DFT results

1. GaY2Zn3 (Pmm2, No. 25): r²SCAN shear modulus 54.7 GPa, Young's modulus E 133 GPa, Poisson's coefficient ν 0.21, crystal density 6.13 g cm⁻³, bulk modulus of elasticity 75.5 GPa, universal anisotropic index 0.40